La2 Zn1 (I4/mmm, no. 139) was studied in r2SCAN meta-GGA, where its abs. cross section per particle volume (small sphere in water, 400–700 nm) equals 17 μm²/μm³ and its abs. cross section per particle volume (small sphere in water, 700–1350 nm) equals 4.7 μm²/μm³.

Within r2SCAN meta-GGA, Al1 Mo1 V1 (Cmcm, no. 63) is found to have an abs. cross section per particle volume (small sphere in water, 400–700 nm) of 10 μm²/μm³ and an abs. cross section per particle volume (small sphere in water, 700–1350 nm) of 3.9 μm²/μm³.

Mo1 Pd1 Rh6 (P4/mmm, no. 123) was studied in r2SCAN meta-GGA, where its abs. cross section per particle volume (small sphere in water, 400–700 nm) equals 6.8 μm²/μm³ and its abs. cross section per particle volume (small sphere in water, 700–1350 nm) equals 2.0 μm²/μm³.

La3Ga (P21/m) was studied in r2SCAN meta-GGA, where its abs. cross section per particle volume (small sphere in water, 400–700 nm) equals 14 μm²/μm³ and its abs. cross section per particle volume (small sphere in water, 700–1350 nm) equals 3.8 μm²/μm³.